DFT results

At the HSE06-D3(BJ)//r²SCAN+rVV10 level, the reaction O-AlMeCl* + H2O2 → O-AlCl(OMe)* + H2O (oxidant's insertion; following O-H* + AlMe2Cl → O-AlMeCl* + CH4; the grafted Al is bonded to one O and one OH of the surface) on (101) surface of α-cristobalite SiO2 with 4.9 Q³ silanols per nm² (cell area 1.63 nm²) (remark: not checked against measurements) shows a pre-reaction adsorption energy (negative = energetically favorable) of -0.86 eV, a reaction energy from separated reactants to separated products of -3.78 eV, a net energy change from isolated reactants to isolated products at the most favorable site examined of -3.95 eV, a reaction energy from isolated reactants to adsorbed products (before desorption) of -4.29 eV and an energy required to desorb the gaseous product of 0.51 eV.